Simulation summary

LaMg2Ge (P4/mmm) by r²SCAN -> Fermi-level DOS projected onto La 5d orbitals (per eV per La atom) 0.81, Fermi-level DOS projected onto La 4f orbitals (per eV per La atom) 0.090, Fermi-level DOS projected onto Ge 4s orbitals (per eV per Ge atom) 0.021, Fermi-level DOS projected onto Ge 4p orbitals (per eV per Ge atom) 0.23
BaZnGa (Imm2) by r²SCAN -> Fermi-level DOS projected onto Ba 5d orbitals (per eV per Ba atom) 0.63, Fermi-level DOS projected onto Zn 3d orbitals (per eV per Zn atom) 0.006, Fermi-level DOS projected onto Ga 4s orbitals (per eV per Ga atom) 0.022, Fermi-level DOS projected onto Ga 4p orbitals (per eV per Ga atom) 0.35
Ca2AgZn4Si3 (P-4m2) by r²SCAN -> Fermi-level DOS projected onto Ca 3d orbitals (per eV per Ca atom) 0.25, Fermi-level DOS projected onto Ag 4d orbitals (per eV per Ag atom) 0.045, Fermi-level DOS projected onto Zn 3d orbitals (per eV per Zn atom) 0.011, Fermi-level DOS projected onto Si 3p orbitals (per eV per Si atom) 0.30
CaHgSn (P63/mmc) by r²SCAN -> Fermi-level DOS projected onto Ca 3d orbitals (per eV per Ca atom) 0.14, Fermi-level DOS projected onto Hg 5d orbitals (per eV per Hg atom) 0.013, Fermi-level DOS projected onto Sn 5s orbitals (per eV per Sn atom) 0.023, Fermi-level DOS projected onto Sn 5p orbitals (per eV per Sn atom) 0.21
ScHf3Si4 (Pm) by r²SCAN -> Fermi-level DOS projected onto Sc 3d orbitals (per eV per Sc atom) 0.59, Fermi-level DOS projected onto Hf 5d orbitals (per eV per Hf atom) 0.62, Fermi-level DOS projected onto Si 3p orbitals (per eV per Si atom) 0.13
SrAg3Ga3 (R-3m) by r²SCAN -> Fermi-level DOS projected onto Sr 4d orbitals (per eV per Sr atom) 0.39, Fermi-level DOS projected onto Ag 4d orbitals (per eV per Ag atom) 0.035, Fermi-level DOS projected onto Ga 4s orbitals (per eV per Ga atom) 0.046, Fermi-level DOS projected onto Ga 4p orbitals (per eV per Ga atom) 0.24
Y2ScZn (Imm2) by r²SCAN -> Fermi-level DOS projected onto Y 4d orbitals (per eV per Y atom) 1.04, Fermi-level DOS projected onto Sc 3d orbitals (per eV per Sc atom) 1.04, Fermi-level DOS projected onto Zn 3d orbitals (per eV per Zn atom) 0.017
PtAg4Au3 (C2/m) by r²SCAN -> Fermi-level DOS projected onto Pt 5d orbitals (per eV per Pt atom) 0.45, Fermi-level DOS projected onto Ag 4d orbitals (per eV per Ag atom) 0.041, Fermi-level DOS projected onto Au 5d orbitals (per eV per Au atom) 0.11
ThCr2Si2-type BaRu2As2 by r²SCAN -> Fermi-level DOS projected onto Ba 5d orbitals (per eV per Ba atom) 0.14, Fermi-level DOS projected onto Ru 4d orbitals (per eV per Ru atom) 0.51, Fermi-level DOS projected onto As 4s orbitals (per eV per As atom) 0.024, Fermi-level DOS projected onto As 4p orbitals (per eV per As atom) 0.19
CaAuSi2 (P21/m) by r²SCAN -> Fermi-level DOS projected onto Ca 3d orbitals (per eV per Ca atom) 0.25, Fermi-level DOS projected onto Au 5d orbitals (per eV per Au atom) 0.065, Fermi-level DOS projected onto Si 3p orbitals (per eV per Si atom) 0.21
RhRuTe6 (P-1) by r²SCAN+rVV10 -> Fermi-level DOS projected onto Rh 4d orbitals (per eV per Rh atom) 0.24, Fermi-level DOS projected onto Ru 4d orbitals (per eV per Ru atom) 0.63, Fermi-level DOS projected onto Te 5s orbitals (per eV per Te atom) 0.025, Fermi-level DOS projected onto Te 5p orbitals (per eV per Te atom) 0.43
Sr2MgAg4Sn3 (P-4m2) by r²SCAN -> Fermi-level DOS projected onto Sr 4d orbitals (per eV per Sr atom) 0.60, Fermi-level DOS projected onto Ag 4d orbitals (per eV per Ag atom) 0.068, Fermi-level DOS projected onto Sn 5s orbitals (per eV per Sn atom) 0.032, Fermi-level DOS projected onto Sn 5p orbitals (per eV per Sn atom) 0.63